First-principles data

1. Rh(111)/Si-terminated 3C-SiC(111) coincidence interface containing W, one solute per 0.75 nm² of interface, lattice-matched at 4:3 surface cells with a 30° twist, mismatch strain of 0.7% and 0.7% taken up by SiC: PBEsol (remark: the same calculation in r2SCAN missed its lab check; an idealized interface, with no sites tried inside the SiC; the conductor would break within itself first) ΔW_sep per solute atom (Rice-Wang), solute on the Rh fracture surface, negative for embrittlement -0.28 eV
2. perovskite PbTiO3, (001) film at -1% biaxial strain, space group P4mm: r²SCAN+rVV10 (remark: not checked against measurements; functionals give different space groups) oxygen character of the valence-band-edge states 0.66, lead character of the valence-band-edge states 0.33, Ti contribution to the conduction band minimum 0.98